Simulation summary

pyridine adsorbed on bare GaN(10-10), not dissociated, surface concentration 1.01E14 cm-2 by rev-vdW-DF2//r²SCAN+rVV10 (remark: not checked against measurements) → E_slab+ads − E_slab − E_ads,free -1.53 eV
CF2CO adsorbed on Ru(0001) by r²SCAN+rVV10//rev-vdW-DF2 (remark: the same calculation in rev-vdW-DF2 missed its lab check) → chemisorption or physisorption energy (negative if bound) -3.75 eV, formation energy relative to H2O(g), CH4(g), HF(g) and H2(g) 3.57 eV
cyclo-[CH2CH2CH2CH2CHCH] on Al-terminated RuAl(100) by RPBE//rev-vdW-DF2 (remark: the same calculation in rev-vdW-DF2 missed its lab check) → chemisorption or physisorption energy (negative if bound) 0.05 eV, reaction energy of formation from gaseous CH4 and gaseous H2 6.08 eV
COS on an initially clean (111) surface of CoSi2, topmost layers Si-Co-Si, not dissociated, surface concentration 0.91E14 cm-2 by rev-vdW-DF2 (remark: not checked against measurements; at best metastable, as a reacted form is lower in r2SCAN+rVV10) → E_slab+ads − E_slab − E_ads,free -1.05 eV
adsorbed H2S on fluorinated bixbyite-phase In2O3(111) with an F density of 10.1 nm⁻², not dissociated, surface concentration 0.56E14 cm-2 by r²SCAN+rVV10 (remark: not checked against measurements; one of several forms of this termination; a bond of the surface opens) → E_slab+ads − E_slab − E_ads,free -1.16 eV
N2 adsorbed at the bare (0001) face of α-Al2O3, not dissociated, surface concentration 0.73E14 cm-2 by RPBE-D3//r²SCAN+rVV10 → E_slab+ads − E_slab − E_ads,free -0.36 eV
adsorbed SiH4 on rutile GeO2(110) after fluorination to 5.6 terminal plus 5.6 bridging F per nm², not dissociated, surface concentration 0.93E14 cm-2 by ωB97M-V//r²SCAN+rVV10 (remark: not checked against measurements; depends on the slab's thickness) → E_slab+ads − E_slab − E_ads,free -0.21 eV
α-cristobalite SiO2(101) (4.9 single silanols per nm²) with adsorbed IF5, not dissociated, surface concentration 0.61E14 cm-2 by HSE06-D3//r²SCAN+rVV10 (remark: the same calculation in r2SCAN+rVV10 missed its lab check) → E_slab+ads − E_slab − E_ads,free -0.70 eV
CO2 adsorbed on hydroxylated monoclinic HfO2(-111), with 2.3 terminal OH, 2.3 bridging OH and 2.3 H2O per nm², not dissociated, surface concentration 0.76E14 cm-2 by r²SCAN+rVV10 (remark: not checked against measurements) → E_slab+ads − E_slab − E_ads,free -0.87 eV
SiF(CH3)3* on W(110) by r²SCAN+rVV10//rev-vdW-DF2 (remark: the same calculation in rev-vdW-DF2 missed its lab check) → chemisorption or physisorption energy (negative if bound) -0.70 eV, formation energy relative to CH4(g), SiH4(g), HF(g) and H2(g) -1.44 eV
β-phase Si3N4(0001) with 6.0 NH2 and 6.0 NH per square nanometre and SiH3(NiPr2) adsorbed on it, not dissociated, surface concentration 0.67E14 cm-2 by HSE06-D3//r²SCAN+rVV10 (remark: not checked against measurements) → E_slab+ads − E_slab − E_ads,free -0.61 eV
NH3/a-Si2N2O (surface groups per nm²: 1.7 NH2, 3.4 OH, 3.4 NH), not dissociated, surface concentration 0.85E14 cm-2 by ωB97M-V//r²SCAN+rVV10 (remark: not checked against measurements; one small patch, and a learned potential made the glass; the surface is metastable, as it has a lower form) → E_slab+ads − E_slab − E_ads,free -0.62 eV
SF6 adsorbed on Si(100)-(2×1), with one NH2 and one H on each dimer, and every NH2 on the same side of the row, coverage 0.85 per nm², intact by HSE06-D3//r²SCAN+rVV10 (remark: not checked against measurements; at best metastable, as a reacted form is lower in r2SCAN+rVV10) → E_slab+ads − E_slab − E_ads,free -0.21 eV
PCl3 on NH-terminated TiN(111), with 1 ML NH in the next-layer N sites, not dissociated, surface concentration 1.08E14 cm-2 by rev-vdW-DF2 (remark: not checked against measurements; an idealized termination) → E_slab+ads − E_slab − E_ads,free -0.37 eV
AlH3(N(CH3)3) adsorbed on Al/Ni-terminated NiAl(110) precovered with 2.4 acac per nm², 1.64 nm² cell, acac: acetylacetonate by rev-vdW-DF2 (remark: this method missed its lab check on clean surfaces) → chemisorption or physisorption energy (negative if bound) -1.79 eV
AlEt3 adsorbed on bare β-Ga2O3(010), not dissociated, surface concentration 0.73E14 cm-2 by RPBE-D3//r²SCAN+rVV10 (remark: not checked against measurements; partly dissociated, with a bond stretched by over 18%; counts from the monomer, though the vapour can be largely dimers; the surface is metastable, as it has a lower form; at best metastable, as a reacted form is lower in r2SCAN+rVV10) → E_slab+ads − E_slab − E_ads,free -2.47 eV
Al(CH3CH(CH2)CH3)F2* on Al/Rh-terminated RhAl(110) by RPBE//rev-vdW-DF2 (remark: the same calculation in rev-vdW-DF2 missed its lab check) → chemisorption or physisorption energy (negative if bound) -1.00 eV, reaction energy to form it from solid aluminum and gaseous CH4, HF and H2 -0.39 eV
CH3CH2I* on Ir(111) by RPBE//rev-vdW-DF2 (remark: the same calculation in rev-vdW-DF2 missed its lab check) → chemisorption or physisorption energy (negative if bound) -0.15 eV, ΔE_form with CH4, HI and H2 gases as the energy reference 1.31 eV
AlCl2I adsorbate on the Al/Co-terminated CoAl(110) facet by RPBE//rev-vdW-DF2 (remark: the same calculation in rev-vdW-DF2 missed its lab check; a pose with a barely broken bond is lower; some starts fell apart, so it may be short-lived) → chemisorption or physisorption energy (negative if bound) -1.37 eV, reaction energy to form it from solid aluminum and gaseous HCl, HI and H2 -4.18 eV
AlCl3 adsorbed on AlN(0001) with NH2 on 3/4 of the top Al atoms and NH3 on the remaining 1/4, not dissociated, surface concentration 1.00E14 cm-2 by RPBE-D3//r²SCAN+rVV10 (remark: not checked against measurements; the slab has an unscreened polarization field; counts from the monomer, though the vapour can be largely dimers) → E_slab+ads − E_slab − E_ads,free -2.19 eV
AlH2(acac) adsorbed on Cu(111), acac: acetylacetonate by optB88-vdW//rev-vdW-DF2 (remark: the same calculation in rev-vdW-DF2 missed its lab check; some starts fell apart, so it may be short-lived) → chemisorption or physisorption energy (negative if bound) -1.37 eV, reaction energy to form it from solid aluminum and gaseous CH4, H2O and H2 2.52 eV
aniline adsorbed on bare RuO2(110), not dissociated, surface concentration 0.85E14 cm-2 by vdW-DF2 (remark: the same calculation in r2SCAN+rVV10 missed its lab check) → E_slab+ads − E_slab − E_ads,free -2.00 eV
adsorbed AlH(CH3)Cl on Al-terminated Al3Ta(110) by RPBE//rev-vdW-DF2 (remark: the same calculation in rev-vdW-DF2 missed its lab check) → chemisorption or physisorption energy (negative if bound) -1.33 eV, reaction energy to form it from solid aluminum and gaseous CH4, HCl and H2 -1.32 eV
CF2 on hydroxylated h-La2O3(0001) (10.0 OH/nm²), not dissociated, surface concentration 0.83E14 cm-2 by ωB97M-V//r²SCAN+rVV10 (remark: not checked against measurements; one of several forms of this termination; the surface is metastable, as it has a lower form; at best metastable, as a reacted form is lower in r2SCAN+rVV10; a bond of the surface opens) → E_slab+ads − E_slab − E_ads,free -1.61 eV
MoOI3* on Mo(321) by r²SCAN+rVV10//rev-vdW-DF2 (remark: the same calculation in rev-vdW-DF2 missed its lab check; a pose with a barely broken bond is lower; some starts fell apart, so it may be short-lived) → chemisorption or physisorption energy (negative if bound) -8.11 eV, reaction energy to form it from solid molybdenum and gaseous HI, H2O and H2 -8.94 eV
Cu(acac)2 adsorbed on Al-terminated θ-CuAl2(001) precovered with 1.6 acac per nm², 1.83 nm² cell, acac: acetylacetonate by RPBE//rev-vdW-DF2 (remark: the same calculation in rev-vdW-DF2 missed its lab check on clean surfaces; the surface itself rearranges; the layer rearranges into a higher form than its reference, and a lower one may exist; it may split as it lands) → chemisorption or physisorption energy (negative if bound) -0.71 eV
acetic acid adsorbed on clean Ti(0001), not dissociated, surface concentration 0.84E14 cm-2 by vdW-DF2 (remark: the same calculation in r2SCAN+rVV10 missed its lab check; at best metastable, as a reacted form is lower in r2SCAN+rVV10) → E_slab+ads − E_slab − E_ads,free -2.30 eV
Zn(C2H5)2* on Ni(111) by rev-vdW-DF2 (remark: this method missed its lab check; some starts fell apart, so it may be short-lived) → chemisorption or physisorption energy (negative if bound) -1.15 eV, formation energy (reference species: Zn(s), CH4(g), H2(g)) 2.60 eV
CH3F adsorbed on Si0.5Ge0.5(100)-(2×1), with one H on each dimer atom, coverage 0.82 per nm², intact by ωB97M-V//r²SCAN+rVV10 (remark: not checked against measurements; one random arrangement of the alloy) → E_slab+ads − E_slab − E_ads,free -0.28 eV
SiH2Cl2 adsorbed on Ni-terminated δ-Ni2Si(100) (axes b < a < c) precovered with 2.9 PF3 per nm², slab cell with a surface area of 1.05 nm² by optB88-vdW//rev-vdW-DF2 (remark: the same calculation in rev-vdW-DF2 missed its lab check on clean surfaces; the layer rearranges into a higher form than its reference, and a lower one may exist; it may split as it lands) → chemisorption or physisorption energy (negative if bound) -1.48 eV, ΔΔE_ads vs. clean surface (positive = weaker binding) 0.25 eV
adsorbed SiH4 on a bare monoclinic ZrO2 (001) surface, not dissociated, surface concentration 0.93E14 cm-2 by ωB97M-V//r²SCAN+rVV10 (remark: not checked against measurements; the surface is metastable, as it has a lower form; at best metastable, as a reacted form is lower in r2SCAN+rVV10; a bond of the surface opens) → E_slab+ads − E_slab − E_ads,free -1.52 eV
H2O precursor or reactant on a fluorinated hexagonal wurtzite ZnO(10-10) surface with 11.9 fluorine atoms per nm², not dissociated, surface concentration 0.75E14 cm-2 by RPA@PBEsol//r²SCAN+rVV10 (remark: not checked against measurements; the surface is metastable, as it has a lower form) → E_slab+ads − E_slab − E_ads,free -0.62 eV